DFT results

transition-state theory on HSE06-D3(BJ)//r2SCAN+rVV10 predicts that the reaction H* + H* → H2(g) (recombinative desorption) at the two atoms of one dimer (Ge-H and Ge-H) on H-covered Si(001)-2×1, with its top three layers of Ge (surface cell area 2.36 nm²) (remark: r2SCAN+rVV10 missed its lab check on barriers; a higher saddle may lie on the way; other bonds change too; the surface rearranged as it relaxed) has a common logarithm of the reaction rate constant over the barrier (s⁻¹) at T = 400 °C of -2.7, a common logarithm of the reaction rate constant over the barrier (s⁻¹) at T = 600 °C of 1.1, a common logarithm of the reaction rate constant over the barrier (s⁻¹) at T = 800 °C of 3.5 and a common logarithm of the reaction rate constant over the barrier (s⁻¹) at T = 1000 °C of 5.1. transition-state theory on HSE06-D3(BJ)//r2SCAN+rVV10 predicts that the reaction O-Si(nPr)(OMe)2* + H2O → O-Si(nPr)(OH)(OMe)* + MeOH (co-reactant's ligand exchange; following O-H* + Si(nPr)(OMe)3 → O-Si(nPr)(OMe)2* + MeOH; the grafted Si is bonded to one O of the surface) on amorphous SiO2 with an areal OH density of 4.1 groups/nm² (surface cell area 1.45 nm²) (remark: r2SCAN+rVV10 missed its lab check on barriers; one patch of a glass that a learned potential made) has a log k (base 10, s⁻¹) referenced to the adsorbed state, T = 300 °C of 3.2 and a log k (base 10, s⁻¹) referenced to the adsorbed state, T = 400 °C of 4.4. transition-state theory on r2SCAN+rVV10 gives the reaction Sb(CH3)3(g) → Sb(CH3)2* + CH3* (dissociative adsorption) at two bonded surface atoms (bare Si and bare Si) on Si(110) surface with all other surface sites capped by H (surface cell area 1.25 nm²) (remark: this method missed its lab check on barriers) a log k (base 10, s⁻¹) referenced to the adsorbed state, T = 400 °C of 3.1, a log k (base 10, s⁻¹) referenced to the adsorbed state, T = 600 °C of 5.8, a log k (base 10, s⁻¹) referenced to the adsorbed state, T = 800 °C of 7.5 and a log k (base 10, s⁻¹) referenced to the adsorbed state, T = 1000 °C of 8.7.